## La₃Zn₂Sn₂ (Immm), (010) surface, 9.0 Å thick layer
WC results
remark: doubtful: it includes the strain energy of another functional's geometry
γ_surf: 1.25 J/m^2

## HfCoGe (Pnma), (100) surface, 16.0 Å thick layer
r2SCAN results
γ_surf: 2.30 J/m^2

## CoPt₂Cu₄ (Immm), (100) surface, 6.7 Å thick layer
r²SCAN+rVV10 results
remark: doubtful: it includes the strain energy of another functional's geometry
γ_surf: 2.26 J/m^2

## InAlPSb (R3m), (112̄0) surface, 6.3 Å thick layer
PBEsol results
γ_surf: 0.47 J/m^2